Computed values

LaSbAs<sub>2</sub> (space group Cm, #8) was studied in r2SCAN+rVV10, where its Fermi-level density of states equals 0.014 per eV per atom. Within r2SCAN+rVV10, Zr<sub>2</sub>NiTe<sub>4</sub> (space group Cm, #8) is found to have a V<sub>zz</sub> at the Ni nucleus of -0.80 ×10²¹ V/m², an EFG asymmetry parameter η at the Ni site of 0.62, a magnitude of the Ni quadrupole coupling constant of 3.13 MHz and a position of the highest-frequency peak in the nickel NQR spectrum of 1.66 MHz. Within r2SCAN+rVV10 shifted to the HSE06 gap, Np2SnCl8 (space group C2/m) is found to have a n (λ = 589 nm, E at 40° to c) of 1.94, a refractive index at 589 nm for light polarized at 38° to a of 2.09 and a RI at 589 nm (along b) of 2.13. Within r2SCAN+rVV10, Tb<sub>2</sub>NdNa<sub>3</sub>Se<sub>6</sub> (space group C2/m, #12) (remark: 4f levels left out) is found to have a convex hull distance ΔE<sub>hull</sub> of 2 meV atom⁻¹ and a crystal density of 5.39 g/cm³. RbZnSbBr6 (space group P312) was studied in r2SCAN shifted to the HSE06 gap+SOC, where its direct optical absorption onset E<sub>onset</sub> at 1 μm⁻¹ equals 3.41 eV, its calculated absorption onset energy minus bandgap equals 0.00 eV, its direct optical absorption onset E<sub>onset</sub> at 10 μm⁻¹ equals 3.57 eV, its direct contribution to the absorption coefficient at 589 nm equals 0.00 per μm and its photovoltaic efficiency limit of a 0.5 μm film from direct optical transitions equals 1.6 %. SbO<sub>2</sub>H<sub>5</sub>F<sub>6</sub> (space group P-1, #2) was studied in r2SCAN+rVV10, where its convex hull distance ΔE<sub>hull</sub> equals 0.0 meV atom⁻¹, its cohesive energy equals 3.66 eV per atom, its crystal density equals 3.13 g/cm³ and its formation enthalpy with spin-orbit coupling equals -1.835 eV per atom. Pt<sub>9</sub>TaMg<sub>2</sub> (space group P4/mmm, #123) was studied in r²SCAN, where its V<sub>zz</sub> at the Mg nucleus equals 0.12 ×10²¹ V/m², its EFG asymmetry parameter η at the Mg site equals 0.00, its magnitude of the Mg quadrupole coupling constant equals 0.587 MHz, its position of the highest-frequency peak in the magnesium NQR spectrum equals 0.176 MHz, its V<sub>zz</sub> at the Ta nucleus equals -3.14 ×10²¹ V/m² and its EFG asymmetry parameter η at the Ta site equals 0.00. Within HSE06, LaY3Al4O12 (space group R32) is found to have a calculated band gap of 6.51 eV. Within r²SCAN, Rh2IrZn (space group P4/mmm) is found to have an imaginary dielectric function ε<sub>2</sub> (interband only) at 3 eV of 17 and an imaginary dielectric function ε<sub>2</sub> (interband only) at 5 eV of 5.9. Zn<sub>2</sub>AuMgY<sub>4</sub> (space group R-3m, #166) was studied in r²SCAN, where its V<sub>zz</sub> at the Mg nucleus equals -0.51 ×10²¹ V/m², its EFG asymmetry parameter η at the Mg site equals 0.00, its magnitude of the Mg quadrupole coupling constant equals 2.45 MHz, its position of the highest-frequency peak in the magnesium NQR spectrum equals 0.736 MHz, its V<sub>zz</sub> at the Zn nucleus equals 1.31 ×10²¹ V/m² and its EFG asymmetry parameter η at the Zn site equals 0.00. Fr3ICl2 (space group P-3m1) was studied in r2SCAN+rVV10, where its electron effective mass for density of states calculations equals 0.34 m0, its 300 K effective density of conduction-band states N<sub>C</sub> equals 5.1e+18 cm^-3, its splitting between the lowest and second-lowest conduction bands equals 1.42 eV, its effective mass of a hole (m*<sub>h</sub>) equals 7.5 m0, its density of states effective mass of holes equals 10 m0 and its N<sub>V</sub> (300 K) equals 8.4e+20 cm^-3. Zn<sub>4</sub>MgY<sub>3</sub> (space group R-3m, #166) was studied in r²SCAN, where its imaginary dielectric function ε<sub>2</sub> (interband only) at 3 eV equals 13 and its imaginary dielectric function ε<sub>2</sub> (interband only) at 5 eV equals 4.8. Ru<sub>2</sub>CuBa<sub>3</sub>O<sub>9</sub> (space group P2<sub>1</sub>/m, #11) was studied in HSE06, where its calculated E<sub>g</sub>^dir equals 2.68 eV. Zn<sub>2</sub>Pt<sub>7</sub>Sr<sub>3</sub> (space group R-3m, #166) was studied in r²SCAN, where its L* equals 81, its a* (CIELAB colour) equals 1, its CIELAB b* (+ yellow, − blue) equals 3 and its C*<sub>ab</sub> equals 3. SnLaSb<sub>2</sub> (space group C222<sub>1</sub>, #20) was studied in r2SCAN+rVV10, where its R at λ = 450 nm equals 53 %, its R at λ = 550 nm equals 56 %, its R at λ = 633 nm equals 54 % and its R at λ = 650 nm equals 54 %. Within r²SCAN, Cs3HfF7 (space group Cm) is found to have an average net Bader charge per Cs atom of 0.93 e, an average net Bader charge per Hf atom of 2.90 e and an average net Bader charge per F atom of -0.81 e.